Computed values

We ran LAK on Be2Si (space group Fm-3m) and found that its volume is 12.3 Å³ per atom.
When CsBi(SO₄)₂ (space group P321, #150) is calculated with HSE, the calculated least direct gap is 5.93 eV.
We ran HSE on KNiCl3 (space group P63/mmc) and found that its calculated least direct gap is 4.39 eV.
We ran r²SCAN+U on Na₂CuFeO₄ (space group R-3m, #166) and found that its net magnetic moment is 0.38 μB per atom.
When YbLuGa₄Al₂ (space group P4/mmm, #123) is calculated with r²SCAN, the volume is 18.0 Å³ per atom.
We ran r²SCAN+D4 on BOF (space group Pca21) and found that its net magnetic moment is 0.00 μB per atom.
When NaCuNiF₆ (space group Pc, #7) (element: Ni) is calculated with PBEsol+U+V (U and V by linear response), the band gap by PBEsol+U+V is 1.97 eV.
When CrVO₂ (space group P2/c, #13) is calculated with HSE, the band gap by HSE06 is 0.00 eV.
We ran r²SCAN on HoAu₃ (space group Pmmn, #59) and found that its density is 16.05 g/cm³, its energy above competing phases is 33 meV/atom and its states at Fermi level is 0.36 per eV per atom.
When CsLiZnO₂ (space group I-4m2, #119) is calculated with r²SCAN, the density is 5.18 g/cm³, the energy above competing phases is -25 meV/atom and the cohesive energy is 3.56 eV/atom.
When CoFe₂TiO₆ (space group R3, #146) is calculated with r²SCAN+U, the net magnetic moment is 0.70 μB per atom.
When Na₂Mo₅O₄N₅ (space group P4/mmm, #123) is calculated with GGA-PBE, the net magnetic moment is 0.00 μB per atom.
We ran r²SCAN+rVV10 on Li₂MgSiS₄ (space group Pmn2₁, #31) and found that its formation energy is -1.34 eV per atom.
When BaPt (space group Fm-3m, #225) is calculated with GGA-PBE, the density is 8.31 g/cm³ and the cohesive energy is 4.36 eV/atom.
When α-BaZn2As2 (space group Pnma) is calculated with r²SCAN+D3, the density is 6.12 g/cm³ and the energy above competing phases is -120 meV/atom.
We ran r²SCAN on Ti₃BN (space group Cmcm, #63) and found that its density is 4.82 g/cm³, its energy above competing phases is 55 meV/atom, its cohesive energy is 6.18 eV/atom and its states at Fermi level is 0.39 per eV per atom.